Calculated properties

In4AgAl3 (space group P4/mmm) by DFT (PBEsol) -> bulk modulus 61 GPa
cesium rubidium nickel carbide CsRbNiC2 (space group P-6m2, hexagonal) by DFT (PBEsol) -> bulk modulus 35 GPa
K2Cd (space group P6/mmm) by HSE06 hybrid DFT -> bulk modulus 6 GPa
FeNi7 intermetallic (space group P-6m2, hexagonal) by EAM (force field) -> bulk modulus 151 GPa
La2ZrN2Se2 (space group I4/mmm, tetragonal) by DFT (PBEsol) -> bulk modulus 109 GPa
C7H7IN2O (space group P-1) by r²SCAN+D3(BJ) -> bulk modulus 11 GPa
PdCuSn4 intermetallic (space group P4/mmm, tetragonal) by r2SCAN meta-GGA -> bulk modulus 81 GPa
C4H20B4I2N2O6 (space group P-1, triclinic), at 3 GPa by HSE06+D3(BJ) -> bulk modulus 28 GPa
hafnium iron nitride Hf2FeN (space group P6_3/mmc, hexagonal) by PET-OMat-S (machine-learned potential) -> bulk modulus 151 GPa
TiVCu intermetallic (space group Cmmm, orthorhombic) by PET-OMat-S (machine-learned potential) -> bulk modulus 132 GPa
COSe (space group R3m, rhombohedral) by DFT-LDA -> bulk modulus 12 GPa
Al3SbAs2 (space group P-3m1, trigonal) by DFT (PBEsol) -> bulk modulus 79 GPa